* the reaction SiHOH* → OH* + SiH* on Mo(111): rev-vdW-DF2 (remark: this method missed its lab check) activation energy from the adsorbed reactant 0.40 eV
* the reaction CH3C(N)CHO* → CH3C(CH)N* + O* on Cu(111): RPBE//rev-vdW-DF2 activation energy from the adsorbed reactant 2.30 eV
* the reaction SiFI3* → SiFI2* + I* on Si-terminated NbSi2(10-12): RPBE//rev-vdW-DF2 (remark: the reactant is unbound in this method, so this means little) activation energy from the adsorbed reactant 0.00 eV
* reaction CH2CH* → CH2* + CH* on Si/Ti-terminated C54-TiSi2(131) (axes a < b < c): RPBE//rev-vdW-DF2 activation energy from the adsorbed reactant 1.27 eV
* *BHCl2 → *BHCl + *Cl over Ir(111): optB88-vdW//rev-vdW-DF2 (remark: the same calculation in rev-vdW-DF2 missed its lab check) activation energy from the adsorbed reactant 0.13 eV, transition-state energy relative to the gas-phase reactant -1.12 eV
* reaction RhCp(CO)2* → Rh(CO)2* + (Cp)* on Rh(111) precovered with 5.7 NH per nm², surface cell area 1.57 nm²: optB88-vdW//rev-vdW-DF2 (remark: the same calculation in rev-vdW-DF2 missed its lab check on clean surfaces' barriers; the barrier may be too high, as the path starts above the reactants' lowest state; DFT didn't follow the whole path) activation energy from the adsorbed reactant 0.99 eV, transition-state energy relative to the gas-phase reactant -1.50 eV
* reaction Cu(acac)2* → Cu(acac)* + acac* on Al-terminated θ-CuAl2(001) precovered with 1.6 acac per nm², 1.83 nm² cell, acac: acetylacetonate: optB88-vdW//rev-vdW-DF2 (remark: the same calculation in rev-vdW-DF2 missed its lab check on clean surfaces' barriers; the surface itself rearranges; the layer rearranges into a higher form than its reference, and a lower one may exist; it may split as it lands; the barrier may be far too high, as the path may not begin at the reactant's lowest pose; the saddle has no imaginary mode on a rigid slab) activation energy from the adsorbed reactant 0.73 eV
* scission of CH2CH* into C2H2* and H* on the (100) face of the δ phase of Ni2Si terminated by Ni (axes b < a < c): RPBE//rev-vdW-DF2 activation energy from the adsorbed reactant 1.14 eV
* reaction Ru(acac)(CO)* → Ru(acac)* + CO* on Ru(10-15), acac: acetylacetonate: RPBE//rev-vdW-DF2 (remark: the top lies below the separated reactants or products) activation energy from the adsorbed reactant 0.13 eV
* the reaction Al(CH3)Cl2* → Al(CH3)Cl* + Cl* on Al/Ir-terminated IrAl(110): r2SCAN+rVV10//rev-vdW-DF2 (remark: the same calculation in rev-vdW-DF2 missed its lab check) activation energy from the adsorbed reactant 0.13 eV, transition-state energy relative to the gas-phase reactant -2.02 eV
* the reaction SiHI2* → SiI2* + H* on Si-terminated ZrSi2(021) (axes c < a < b): r2SCAN+rVV10//rev-vdW-DF2 (remark: the same calculation in rev-vdW-DF2 missed its lab check) activation energy from the adsorbed reactant 0.57 eV
* dissociation of adsorbed AlH3Br into adsorbed AlH3 and an adsorbed Br atom on Al-terminated γ-TiAl(110): r2SCAN+rVV10//rev-vdW-DF2 (remark: the same calculation in rev-vdW-DF2 missed its lab check; a bond is so stretched that an adsorbate may be little more than its pieces; the slab's lower magnetic state isn't used) activation energy from the adsorbed reactant 0.70 eV
* SiClCH3* dissociation to SiCH3* + Cl* on the CoSi(100) surface exposing both Co and Si: rev-vdW-DF2 (remark: this method missed its lab check) activation energy from the adsorbed reactant 0.15 eV
* Al(C2H5)3F(ads) → Al(C2H5)2F(ads) + C2H5(ads) on Al3Ta(110) with Al termination: RPBE//rev-vdW-DF2 activation energy from the adsorbed reactant 0.50 eV
* reaction Ru(acac)(CO)2* → Ru(CO)2* + acac* on Ru/Si-terminated CsCl-type RuSi(110), acac: acetylacetonate: optB88-vdW//rev-vdW-DF2 (remark: the same calculation in rev-vdW-DF2 missed its lab check; the saddle is mainly another motion than the bond's breaking) activation energy from the adsorbed reactant 1.43 eV
* *AlH3Cl → *AlH3 + *Cl over W(110): optB88-vdW//rev-vdW-DF2 (remark: the same calculation in rev-vdW-DF2 missed its lab check) activation energy from the adsorbed reactant 0.43 eV